HSE06 gives the lanthanum carbide La2C [P4/mmm, #123] (remark: doubtful: it includes the strain energy of another functional's geometry) a formation energy of 0.07 eV atom⁻¹. PBEsol predicts that the strontium silver selenide SrAg2Se2 [P-3m1, #164] has a formation energy of -0.86 eV atom⁻¹.